Q: What does SevenNet-0 (machine-learned potential) give for intermetallic Ta2CoCuAl4 (space group R-3m) (remark: without LO-TO splitting)?
A: The highest Γ-point phonon frequency is 375 1/cm.

Task: estimate the DFT (r2SCAN) result for L10 FeNi (space group P4/mmm) (at 4 GPa) (remark: without LO-TO splitting).
Answer: highest Γ-point phonon frequency 317 1/cm